{"formula": "zero-bias MIM junction of FE Hf0.5Zr0.5O2(111) (Pca2_1) with Ru(0001) on both sides", "case": "6 cation planes thick, ordered alloy, hcp Ru strained to fit the film, abrupt single-domain model, polarization counted from cubic fluorite, with W in place of all the outermost cations and 1 O added for each outermost cation at its top interface, polarized toward the top interface, at the interface that the polarization points toward", "xc": "r2SCAN+rVV10", "remark": "not checked against measurements; the film became distorted at an interface; the film reconstructed here", "N_contacts/A for O(film)–Ru(electrode) [per nm²]": 11.0, "smallest interatomic separation between film-side O and electrode-side Ru [Å]": 1.91, "average contact length d_avg from oxygen in the film to ruthenium in the electrode [Å]": 2.09, "N_contacts/A for W(film)–Ru(electrode) [per nm²]": 6.6, "smallest interatomic separation between film-side W and electrode-side Ru [Å]": 3.62, "average contact length d_avg from tungsten in the film to ruthenium in the electrode [Å]": 3.66}